Computed values

## LuNbO<sub>4</sub> (#14)
GGA-PBEsol results
remark: without LO-TO splitting
top optical phonon: 807 cm-1

## Hf<sub>4</sub>ZnSnC<sub>2</sub> (#187)
GGA-PBEsol results
remark: without LO-TO splitting
top optical phonon: 600 cm-1

## Ga<sub>2</sub>Te<sub>3</sub> (#44)
GGA-PBEsol results
remark: without LO-TO splitting
top optical phonon: 223 cm-1

## tetragonal RbK2CuSe2 (#139)
PBEsol+D3 results
remark: without LO-TO splitting
top optical phonon: 354 cm-1